DFT results

[LAK on r²SCAN geometries] amorphous In-Ga-Zn oxide (In:Ga:Zn = 1:3:2), Ga atom (neighbours O at 1.80, 1.85, 1.98 and 2.07 Å; nearest metal Ga at 2.73 Å; 4.94 Å from the defect) at an O vacancy (charge +1; the missing O was bonded to 3 Ga; nearest metals Ga at 2.1 Å, Ga at 2.5 Å, Ga at 2.6 Å, Zn at 2.7 Å and Ga at 3.5 Å) (remark: a learned potential made the glass; this form is never the stable one in HSE06): integrated s spin density within the atom's PAW sphere = 0.025 electrons, np↑ − np↓ within the atomic PAW sphere = 0.049 electrons, d-projected spin population within the atomic PAW sphere = 0.015 electrons
[HSE06 on r²SCAN geometries] amorphous In-Ga oxide (In:Ga = 3:1), In atom (neighbours O at 2.03, 2.09, 2.13 and 2.24 Å; nearest metal In at 2.90 Å; 2.02 Å from the defect) at an O vacancy with one H 3.4 Å away (charge 0; as H on metal; the missing O was bonded to 2 In and 1 Ga; the metals nearest to the vacant site are In at 2.0 Å, In at 2.1 Å, In at 3.4 Å, In at 3.5 Å and In at 3.7 Å) (remark: a learned potential made the glass; this form is never the stable one in HSE06): integrated s spin density within the atom's PAW sphere = 0.054 electrons, np↑ − np↓ within the atomic PAW sphere = 0.052 electrons, d-projected spin population within the atomic PAW sphere = 0.015 electrons
[r2SCAN] amorphous Ga-Zn mixed oxide with a molar Ga-to-Zn ratio of 1:5, O atom (neighbours Ga at 1.85 Å (which has 4 O), Zn at 1.91 Å (3 O), Zn at 1.99 Å (4 O); 3.46 Å from the defect) at an O vacancy holding one H (charge 0; as H on metal; the missing O was bonded to 4 Zn; nearest metals Zn at 1.9 Å, Zn at 1.9 Å, Zn at 2.2 Å, Zn at 2.7 Å and Zn at 2.9 Å) (remark: a learned potential made the glass; it may ionize in a larger cell; this form is never the stable one in HSE06): integrated s spin density within the atom's PAW sphere = 0.009 electrons, np↑ − np↓ within the atomic PAW sphere = 0.072 electrons
[LAK on r²SCAN geometries] amorphous In-Zn mixed oxide with a molar In-to-Zn ratio of 1:2, O atom (neighbours Zn at 1.97 Å (which has 4 O), Zn at 2.04 Å (4 O), Zn at 2.04 Å (4 O), In at 2.26 Å (5 O); 2.97 Å from the defect) at an O vacancy with one H 2.4 Å away (charge 0; as H on metal; the missing O was bonded to 2 In and 1 Zn; the metals nearest to the vacant site are In at 1.8 Å, Zn at 1.8 Å, In at 2.4 Å, In at 3.1 Å and Zn at 3.7 Å) (remark: a learned potential made the glass; this form is never the stable one in HSE06): integrated s spin density within the atom's PAW sphere = 0.005 electrons, np↑ − np↓ within the atomic PAW sphere = 0.076 electrons
[LAK on r²SCAN geometries] amorphous In-Ga-Zn oxide (In:Ga:Zn = 1:3:6), Zn atom (neighbours O at 1.89 and 1.90 Å; nearest metal Zn at 2.63 Å; 1.75 Å from the defect) with the most spin in its sphere at an O vacancy with one H 4.0 Å away (charge 0; as H on metal; the missing O was bonded to 1 Ga and 3 Zn; the metals nearest to the vacant site are Zn at 1.6 Å, Zn at 1.7 Å, Zn at 1.8 Å, Zn at 3.5 Å and Zn at 3.5 Å) (remark: a learned potential made the glass; this form is never the stable one in HSE06): integrated s spin density within the atom's PAW sphere = 0.104 electrons, np↑ − np↓ within the atomic PAW sphere = 0.076 electrons, d-projected spin population within the atomic PAW sphere = 0.001 electrons
[r2SCAN] amorphous Ga-Zn oxide (Ga:Zn = 5:1), O atom (neighbours Ga at 1.78 Å (which has 4 O), Ga at 1.82 Å (4 O); 2.51 Å from the defect) at an O vacancy with two H 3.8 and 4.0 Å away (charge +1; as unbonded H and H on metal; the missing O was bonded to 3 Ga; the metals nearest to the vacant site are Ga at 1.7 Å, Ga at 2.1 Å, Ga at 2.5 Å, Ga at 3.0 Å and Ga at 3.4 Å) (remark: a learned potential made the glass; this form is never the stable one in HSE06): integrated s spin density within the atom's PAW sphere = 0.002 electrons, np↑ − np↓ within the atomic PAW sphere = 0.067 electrons
[HSE06 on r²SCAN geometries] amorphous In-Ga mixed oxide with a molar In-to-Ga ratio of 1:5, In atom (neighbours O at 2.04, 2.09, 2.11, 2.13 and 2.24 Å; nearest metal Ga at 2.90 Å; 3.34 Å from the defect) at an O vacancy with one H 3.9 Å away (charge 0; as H on metal; the missing O was bonded to 1 In and 2 Ga; the metals nearest to the vacant site are Ga at 1.8 Å, In at 1.8 Å, Ga at 2.3 Å, In at 3.3 Å and Ga at 3.5 Å) (remark: a learned potential made the glass; this form is never the stable one in HSE06): integrated s spin density within the atom's PAW sphere = -0.002 electrons, np↑ − np↓ within the atomic PAW sphere = -0.002 electrons, d-projected spin population within the atomic PAW sphere = 0.000 electrons
[r2SCAN] low-density a-InGaZnO4 (ρ = 5.24 g/cm³), H atom (neighbours Ga at 1.72 Å (which has 4 O), Zn at 1.74 Å (3 O); nearest O at 2.48 and 2.61 Å) at an O vacancy holding one H (charge 0; as H on metal; the missing O was bonded to 2 Ga and 1 Zn; nearest metals Ga at 1.7 Å, Zn at 2.0 Å, Ga at 2.3 Å, Zn at 3.0 Å and Zn at 3.4 Å) (remark: a learned potential made the glass; it may ionize in a larger cell; this form is never the stable one in HSE06): integrated s spin density within the atom's PAW sphere = 0.003 electrons
[r2SCAN] amorphous In-Zn oxide (In:Zn = 5:1), H atom (neighbours In at 1.91 Å (which has 4 O), In at 1.96 Å (5 O); nearest O at 2.62 and 2.71 Å) at an O vacancy holding one H (charge 0; as H on metal; the missing O was bonded to 4 In; nearest metals In at 1.8 Å, In at 2.4 Å, In at 2.7 Å, In at 2.7 Å and Zn at 3.4 Å) (remark: a learned potential made the glass; it may ionize in a larger cell; this form is never the stable one in HSE06): integrated s spin density within the atom's PAW sphere = 0.017 electrons
[HSE06 on r²SCAN geometries] amorphous In-Zn mixed oxide with a molar In-to-Zn ratio of 2:1, O atom (neighbours Zn at 2.00 Å (which has 4 O), In at 2.08 Å (3 O), In at 2.10 Å (4 O); 3.73 Å from the defect) at an O vacancy holding one H (charge 0; as H on metal; the missing O was bonded to 2 In and 2 Zn; nearest metals Zn at 1.8 Å, Zn at 2.1 Å, In at 2.5 Å, In at 2.8 Å and In at 3.1 Å) (remark: a learned potential made the glass; it may ionize in a larger cell; this form is never the stable one in HSE06): integrated s spin density within the atom's PAW sphere = 0.009 electrons, np↑ − np↓ within the atomic PAW sphere = 0.079 electrons
[HSE06 on r²SCAN geometries] amorphous phase of In-Ga-Zn-O with 2:1:1 cation stoichiometry, O atom (neighbours Ga at 1.84 Å (which has 4 O), In at 2.12 Å (4 O), In at 2.18 Å (5 O); 3.22 Å from the defect) at an O vacancy with one H 2.3 Å away (charge 0; as H on metal; the missing O was bonded to 4 In; the metals nearest to the vacant site are In at 1.9 Å, In at 2.3 Å, In at 2.6 Å, In at 2.8 Å and In at 3.5 Å) (remark: a learned potential made the glass; this form is never the stable one in HSE06): integrated s spin density within the atom's PAW sphere = 0.007 electrons, np↑ − np↓ within the atomic PAW sphere = 0.048 electrons
[HSE06 on r²SCAN geometries] amorphous phase of In-Ga-Zn-O with 3:1:1 cation stoichiometry, O atom (neighbours Zn at 1.94 Å (which has 4 O), In at 2.13 Å (4 O), In at 2.13 Å (5 O); 3.48 Å from the defect) at an O vacancy holding one H (charge 0; as H on metal; the missing O was bonded to 2 In and 1 Zn; nearest metals In at 1.9 Å, Zn at 2.0 Å, In at 2.5 Å, Ga at 3.3 Å and In at 3.5 Å) (remark: a learned potential made the glass; it may ionize in a larger cell; this form is never the stable one in HSE06): integrated s spin density within the atom's PAW sphere = 0.003 electrons, np↑ − np↓ within the atomic PAW sphere = 0.035 electrons
[HSE06 on r²SCAN geometries] amorphous phase of In-Ga-Zn-O with 4:1:1 cation stoichiometry, In atom (neighbours O at 2.04, 2.08, 2.15, 2.17 and 2.19 Å; nearest metal Ga at 2.99 Å; 4.38 Å from the defect) at an O vacancy with one H 3.5 Å away (charge 0; as H on metal; the missing O was bonded to 2 In, 1 Ga and 1 Zn; the metals nearest to the vacant site are Zn at 1.9 Å, In at 1.9 Å, Zn at 2.7 Å, In at 2.7 Å and In at 3.5 Å) (remark: a learned potential made the glass; it may ionize in a larger cell; this form is never the stable one in HSE06): integrated s spin density within the atom's PAW sphere = 0.002 electrons, np↑ − np↓ within the atomic PAW sphere = 0.001 electrons, d-projected spin population within the atomic PAW sphere = 0.000 electrons
[r2SCAN] amorphous phase of In-Ga-Zn-O with 2:1:3 cation stoichiometry, Zn atom (neighbours O at 1.94, 1.95, 1.97 and 2.06 Å; nearest metal In at 3.06 Å; 2.56 Å from the defect) at an O vacancy with one H 2.1 Å away (charge 0; as H on metal; the missing O was bonded to 2 In, 1 Ga and 1 Zn; the metals nearest to the vacant site are In at 1.7 Å, In at 1.8 Å, Ga at 2.5 Å, Zn at 2.6 Å and Zn at 3.2 Å) (remark: a learned potential made the glass; this form is never the stable one in HSE06): integrated s spin density within the atom's PAW sphere = -0.002 electrons, np↑ − np↓ within the atomic PAW sphere = -0.002 electrons, d-projected spin population within the atomic PAW sphere = 0.005 electrons
[LAK on r²SCAN geometries] amorphous In-Ga mixed oxide with a molar In-to-Ga ratio of 1:2, Ga atom (neighbours O at 1.83, 1.84 and 1.86 Å; nearest metal Ga at 3.11 Å; 2.56 Å from the defect) with the most spin in its sphere at an O vacancy holding one H (charge 0; as H on metal; the missing O was bonded to 3 Ga; nearest metals Ga at 1.6 Å, Ga at 2.2 Å, Ga at 2.6 Å, Ga at 2.8 Å and Ga at 3.1 Å) (remark: a learned potential made the glass; this form is never the stable one in HSE06): integrated s spin density within the atom's PAW sphere = 0.074 electrons, np↑ − np↓ within the atomic PAW sphere = 0.083 electrons, d-projected spin population within the atomic PAW sphere = 0.008 electrons
[LAK on r²SCAN geometries] amorphous In-Zn mixed oxide with a molar In-to-Zn ratio of 1:1, In atom (neighbours O at 2.12, 2.15, 2.16, 2.18 and 2.23 Å; nearest metal Zn at 3.01 Å; 4.53 Å from the defect) at an O vacancy holding one H (charge 0; as H on metal; the missing O was bonded to 1 In and 2 Zn; nearest metals Zn at 1.6 Å, In at 2.1 Å, Zn at 2.3 Å, In at 2.9 Å and Zn at 3.4 Å) (remark: a learned potential made the glass; this form is never the stable one in HSE06): integrated s spin density within the atom's PAW sphere = 0.002 electrons, np↑ − np↓ within the atomic PAW sphere = 0.004 electrons, d-projected spin population within the atomic PAW sphere = 0.001 electrons